Calculated properties

Within B3LYP, LiV3O8 in P21/m (remark: the highest polar mode's) is found to have a TO phonon wavenumber at the Brillouin zone centre of 1070 1/cm. Within DFT (r2SCAN), pyrochlore Y2Ti2O7 in Fd-3m (remark: the highest polar mode's) is found to have a TO phonon wavenumber at the Brillouin zone centre of 543 1/cm. Within revPBE+D3, F6GdK3 in P21/c (remark: the highest polar mode's) is found to have a TO phonon wavenumber at the Brillouin zone centre of 356 1/cm. Within r²SCAN+D4, Cl5KPb2 in P21/c (remark: it relaxed far from the starting structure; the highest polar mode's) is found to have a TO phonon wavenumber at the Brillouin zone centre of 218 1/cm. B1 BrLi was studied in vdW-DF2, where its TO phonon wavenumber at the Brillouin zone centre equals 109 1/cm. As measured, it has a zone-centre TO phonon of 170.9 cm⁻¹ (300 K). tetragonal Na3S4Sb in P-421c was studied in HSEsol (remark: the highest polar mode's), where its TO phonon wavenumber at the Brillouin zone centre equals 406 1/cm. rock salt IK was studied in rVV10, where its TO phonon wavenumber at the Brillouin zone centre equals 110 1/cm. In experiments on it, the zone-centre TO phonon is 101 cm⁻¹ (rock-salt, single crystal, from assignment of second-order Raman spectra). TlCl in Pm-3m was studied in optB86b-vdW, where its TO phonon wavenumber at the Brillouin zone centre equals 58.9 1/cm. Measurements on it find a zone-centre TO phonon of 63 cm⁻¹ (infrared reflectivity oscillator fit). S3Zr in P21/m was studied in r²SCAN+rVV10 (remark: the highest polar mode's), where its TO phonon wavenumber at the Brillouin zone centre equals 529 1/cm. Within B3LYP, trigonal F6Li2Zr (remark: the highest polar mode's) is found to have a TO phonon wavenumber at the Brillouin zone centre of 486 1/cm. nantokite (ClCu) was studied in PBE+D3, where its TO phonon wavenumber at the Brillouin zone centre equals 161 1/cm. When it is measured, the zone-centre TO phonon is 158 cm⁻¹ (zincblende, 40 K). Within hybrid DFT (HSE06), PtSe2 in P-3m1 (remark: it relaxed far from the starting structure; the highest polar mode's) is found to have a TO phonon wavenumber at the Brillouin zone centre of 243 1/cm. Within r²SCAN0, 1T-PtS2 in P-3m1 (remark: the highest polar mode's) is found to have a TO phonon wavenumber at the Brillouin zone centre of 353 1/cm. Within PBE+D3, zinc blende HgSe is found to have a TO phonon wavenumber at the Brillouin zone centre of 122 1/cm. In experiments on HgSe (F-43m), the zone-centre TO phonon is 121 cm⁻¹ (cubic). NaCl-type SYb was studied in BLYP, where its TO phonon wavenumber at the Brillouin zone centre equals 184 1/cm. Experimentally, SYb (Fm-3m) has a zone-centre TO phonon of 203 cm⁻¹ (77 K, IR). NaCl-type TeYb was studied in DFT-LDA, where its TO phonon wavenumber at the Brillouin zone centre equals 133 1/cm. Experiment gives TeYb (Fm-3m) a zone-centre TO phonon of 98 cm⁻¹ (IR).